First-principles data

Ag2 Ba1 Br8 in I422, #97 by DFT-PBEsol → mean atomic volume 31.2 Å^3/atom
Ti3NbN4 in Pm-3m by GAM → mean atomic volume 10.0 Å^3/atom
La1 Mo1 N3 in Ama2, #40 by DFT-HSE06 → mass density 5.710 g/cm^3, average nearest-neighbor distance 1.966 Å, lattice parameter a 3.944 Å, cell parameter along the b axis 14.25 Å, lattice parameter c 5.731 Å, avg. NN distance at the La site (6 neighbors) 2.538 Å
Cu2 Sb1 Sn1 in R$\bar{3}$m, #166 by DFT-HSE06 → formation energy 0.17 eV atom⁻¹